Calculated properties

[DFT-PBEsol] Hf3CN2(001) surface [Immm, no. 71], 19.3 Å thin film: surface energy σ = 2.80 J/m²
[MACE-MPA-0 (machine-learned potential)] Ru3Ga4 intermetallic [C2/m, no. 12]: formation energy from the elements = -0.06 eV per atom
[MACE-MPA-0 (machine-learned potential)] Al4N2SbP [Pm]: formation energy from the elements = -0.69 eV per atom
[DFT (LDA)] PdNiGe2 [Pmc21], (010) surface, 11.9 Å film: surface energy σ = 1.85 J/m²